Simulation summary

When TlAl2CAs (P4mm) (+3% biaxial strain in the (001) plane) is calculated with revTPSS, the strain energy is 13.16 meV per atom and the mean in-plane stress (negative in compression) is 3.362 GPa.
When rhombohedral Pd6GeBi (#166) (biaxial ε_∥ = +3%, (0001) plane) is calculated with DFT-r2SCAN (remark: doubtful), the strain energy is 19.40 meV per atom.
When PdCuSn8 (C222) (+2.4% uniaxial strain along [100]) is calculated with MACE-MPA-0 (machine-learned potential), the strain energy is 1.921 meV per atom and the tension-positive uniaxial stress is 1.038 GPa.
We ran DFT-PBEsol on monoclinic Pb3Zn2SeTe4 (#12) (+0.8% [100] uniaxial strain) and found that its strain energy is 0.068 meV per atom and its tension-positive uniaxial stress is 0.091 GPa.
We ran PET-MAD-S 1.6+D3(BJ) (machine-learned potential) on Sb2SSeI2 (P21/m) (-0.8% uniaxial strain along [001]) and found that its strain energy is 0.116 meV per atom and its tension-positive uniaxial stress is -0.155 GPa.
We ran MACE-MPA-0 (machine-learned potential) on monoclinic TaNbO5 (#6) (-1.5% [100] uniaxial strain) (remark: doubtful) and found that its strain energy is 1.801 meV per atom and its tension-positive uniaxial stress is -2.667 GPa.
When monoclinic SnWO5 (#6) (biaxial ε_∥ = +1.5%, (001) plane) is calculated with SevenNet-0 (machine-learned potential), the strain energy is 4.802 meV per atom and the mean in-plane stress (negative in compression) is 4.014 GPa.
When HfMoN2 (P-3m1) (+1.6% biaxial strain in the (11-20) plane, other dimensions held) is calculated with SevenNet-l3i5 (machine-learned potential), the strain energy is 14.26 meV per atom and the mean in-plane stress (negative in compression) is 12.28 GPa.
We ran DFT-PBEsol on cubic HfSiO4 (#216) (-3.6% [111] uniaxial strain) and found that its strain energy is 7.361 meV per atom and its tension-positive uniaxial stress is -2.656 GPa.
We ran PET-OMAD-S (machine-learned potential) on monoclinic Ge13Si3 (#8) (-1% [010] uniaxial strain) and found that its strain energy is 0.801 meV per atom and its tension-positive uniaxial stress is -1.138 GPa.
We ran DFT-r2SCAN on trigonal Cd4SSeTe2 (#156) (biaxial ε_∥ = -1.5%, (0001) plane) and found that its strain energy is 3.757 meV per atom and its mean in-plane stress (negative in compression) is -1.178 GPa.
We ran GFN1-xTB (tight binding) on hexagonal SiGe3 (#187) (+2% [1-100] uniaxial strain, lateral dimensions fixed) and found that its strain energy is 3.463 meV per atom and its tension-positive uniaxial stress is 2.306 GPa.
When cubic Li3NbS4 (#215) (biaxial ε_∥ = +0.75%, (001) plane) is calculated with optB88-vdW, the strain energy is 0.316 meV per atom and the mean in-plane stress (negative in compression) is 0.250 GPa.
When monoclinic Sb2S3 (#12) (biaxial ε_∥ = -1.5%, (001) plane) is calculated with PBE+D3(BJ), the strain energy is 2.500 meV per atom and the mean in-plane stress (negative in compression) is -1.130 GPa.
When monoclinic Pb6CdZnSe8 (#10) (biaxial ε_∥ = -1.5%, (001) plane) is calculated with PET-OMAD-S (machine-learned potential), the strain energy is 2.222 meV per atom and the mean in-plane stress (negative in compression) is -0.904 GPa.
We ran PET-OMat-S (machine-learned potential) on orthorhombic Hf3TiO8 (#71) (-1.5% [100] uniaxial strain) and found that its strain energy is 3.225 meV per atom and its tension-positive uniaxial stress is -5.690 GPa.
We ran PET-OMAD-S (machine-learned potential) on monoclinic CoNiSi2 (#4) (-3.6% [100] uniaxial strain) and found that its strain energy is 11.44 meV per atom and its tension-positive uniaxial stress is -9.876 GPa.
We ran SevenNet-0 (machine-learned potential) on monoclinic Ni3GeSi2 (#6) (+2% [001] uniaxial strain, lateral dimensions fixed) and found that its strain energy is 3.355 meV per atom and its tension-positive uniaxial stress is 4.294 GPa.
We ran PBEsol+D3(BJ) on tetragonal CdAs2 (#98) (+2% equibiaxial strain in (001), other strain components zero) and found that its strain energy is 5.432 meV per atom and its mean in-plane stress (negative in compression) is 1.872 GPa.
We ran PET-MAD-S 1.6 (machine-learned potential) on orthorhombic W10GeSi5 (#42) (+2.4% [010] uniaxial strain) and found that its strain energy is 7.670 meV per atom and its tension-positive uniaxial stress is 7.179 GPa.
We ran rigid-ion Morse (force field) on rhombohedral CuAlTi2O6 (#146) (-1% [1-100] uniaxial strain) and found that its strain energy is 0.786 meV per atom and its tension-positive uniaxial stress is -2.695 GPa.
We ran r²SCAN+D4 on monoclinic BaBiO3 (#12) (biaxial ε_∥ = +2%, (100) plane) and found that its strain energy is 9.833 meV per atom and its mean in-plane stress (negative in compression) is 4.877 GPa.
We ran PET-MAD-S 1.6 (machine-learned potential) on monoclinic Pb2SSe (#10) (biaxial ε_∥ = +1%, (010) plane) and found that its strain energy is 1.570 meV per atom and its mean in-plane stress (negative in compression) is 0.868 GPa.
When orthorhombic FePt (#44) (under +5.4% shear between [100] and [010]) is calculated with MACE-MPA-0 (machine-learned potential), the strain energy is 16.13 meV per atom and the tangential stress is 6.782 GPa.
When rhombohedral Pb3CdSe2Te2 (#160) (under +2.25% shear between [11-20] and [1-100]) is calculated with MACE-MPA-0 (machine-learned potential), the strain energy is 0.601 meV per atom and the tangential stress is 0.274 GPa.
We ran PET-OMat-S (machine-learned potential) on tetragonal AlB3N4 (#115) (biaxial ε_∥ = +3%, (110) plane) and found that its strain energy is 23.46 meV per atom and its mean in-plane stress (negative in compression) is 17.31 GPa.
When Fe2SiO4 spinel (biaxial ε_∥ = +3%, (001) plane) is calculated with DFT-PBE (remark: doubtful), the strain energy is 14.60 meV per atom.
When tetragonal FePt3 (#123) (biaxial ε_∥ = +1.5%, (001) plane) is calculated with SevenNet-l3i5 (machine-learned potential), the strain energy is 6.463 meV per atom and the mean in-plane stress (negative in compression) is 4.447 GPa.
We ran PET-OMat-S (machine-learned potential) on Li3Bi (P63/mmc) (-1.6% uniaxial strain along [0001]) and found that its strain energy is 1.157 meV per atom and its tension-positive uniaxial stress is -1.133 GPa.
When high quartz (SiO2) (biaxial ε_∥ = +1.5%, (10-10) plane) is calculated with PBE+D3(BJ), the strain energy is 3.781 meV per atom and the mean in-plane stress (negative in compression) is 3.072 GPa.
We ran DFT-PBE on rhombohedral RuIr3O8 (#148) (biaxial ε_∥ = -0.8%, (0001) plane) and found that its strain energy is 2.376 meV per atom and its mean in-plane stress (negative in compression) is -4.625 GPa.
When rhombohedral Al2NP (#160) (biaxial ε_∥ = +2.4%, (0001) plane) is calculated with DFT-PBEsol, the strain energy is 10.38 meV per atom and the mean in-plane stress (negative in compression) is 4.814 GPa.